First-principles data

revTPSS run on MgFeO₄ in Pnc2, lattice parameters set to MgRuO₄ values finished: density of electronic states g(E) within roughly 0.4 eV on either side of the Fermi level = 0.219 states/eV per atom, spin polarization ratio near the Fermi energy = 45.15 %, largest atomic spin magnetic moment = 2.000 μ_B
AM05 run on Y₆Hg₂AlIn₃ in I4mm finished: density of electronic states g(E) within roughly 0.4 eV on either side of the Fermi level = 0.697 states/eV per atom
HSE06 run on BaTiAs₂ in P6₃/mmc, biaxially strained by +2.4% in the (0001) plane (remark: doubtful) finished: ΔE vs. the undeformed cell = 9.157 meV per atom
r2SCAN run on HgZn₃STe₃ in P3m1, biaxially strained by +2.4% in the (10-10) plane finished: softest optical mode frequency at q = 0 (negative if unstable) = 23.82 cm-1
GFN1-xTB (tight binding) run on InAl₃P₃As in P3m1 finished: softest optical mode frequency at q = 0 (negative if unstable) = 40.22 cm-1
rVV10 run on TaNbPt2S6Se2 in Cm finished: density of electronic states g(E) within roughly 0.4 eV on either side of the Fermi level = 0.423 states/eV per atom
rev-vdW-DF2 run on Ta₃In in P4/mmm, biaxially strained by -2.4% in the (100) plane (remark: without LO-TO splitting) finished: highest optical phonon frequency at Γ = 184 cm-1
PBEsol run on Ba₄CuZn in P4/mmm finished: ΔHf = 0.0 eV per atom